{"compound": "short-circuited Ru(0001)/HfO2(111)/Ru(0001) capacitor with a polar Pca2_1 film", "system": "6 cation planes thick, hcp Ru strained to fit the film, abrupt single-domain model, polarization counted from cubic fluorite, with 1/2 O removed and 1/2 N added for each outermost cation at its top interface, polarized toward the top interface, planes counted from the interface that the polarization points away from", "method": "r2SCAN+rVV10", "remark": "not checked against measurements", "out-of-plane polar shift between the cation and anion sublattices at cation layer 1 [Å]": 0.14, "out-of-plane polar shift between the cation and anion sublattices at cation layer 2 [Å]": 0.17, "out-of-plane polar shift between the cation and anion sublattices at cation layer 3 [Å]": 0.16, "out-of-plane polar shift between the cation and anion sublattices at cation layer 4 [Å]": 0.16, "out-of-plane polar shift between the cation and anion sublattices at cation layer 5 [Å]": 0.16}
{"compound": "polar o-phase (Pca21) Hf0.5Zr0.5O2 (111) layer between two grounded Ir (111) contacts", "system": "6 cation planes thick, ordered alloy, fcc Ir strained to fit the film, abrupt single-domain model, polarization counted from cubic fluorite, with 1/2 O added and 1/2 H added for each outermost cation at its top interface, polarized toward the top interface, planes counted from the interface that the polarization points away from", "method": "r2SCAN+rVV10", "remark": "not checked against measurements", "out-of-plane polar shift between the cation and anion sublattices at cation layer 1 [Å]": 0.17, "out-of-plane polar shift between the cation and anion sublattices at cation layer 2 [Å]": 0.21, "out-of-plane polar shift between the cation and anion sublattices at cation layer 3 [Å]": 0.21, "out-of-plane polar shift between the cation and anion sublattices at cation layer 4 [Å]": 0.21, "out-of-plane polar shift between the cation and anion sublattices at cation layer 5 [Å]": 0.21, "out-of-plane polar shift between the cation and anion sublattices at cation layer 6 [Å]": 0.25}
{"compound": "polar o-phase (Pca21) HfO2 (111) layer between two grounded Ag (111) contacts", "system": "thickness 6 cation planes, fcc Ag electrodes strained to the film's lattice, abrupt monodomain model, polarization counted from the cubic fluorite reference, planes counted from the electrode P points away from", "method": "r2SCAN+rVV10", "remark": "not checked against measurements; the electrode is strained by up to 7.0%; an electrode reconstructed", "out-of-plane polar shift between the cation and anion sublattices at cation layer 1 [Å]": 0.14, "out-of-plane polar shift between the cation and anion sublattices at cation layer 2 [Å]": 0.14, "out-of-plane polar shift between the cation and anion sublattices at cation layer 3 [Å]": 0.15, "out-of-plane polar shift between the cation and anion sublattices at cation layer 4 [Å]": 0.15, "out-of-plane polar shift between the cation and anion sublattices at cation layer 5 [Å]": 0.14, "out-of-plane polar shift between the cation and anion sublattices at cation layer 6 [Å]": 0.16}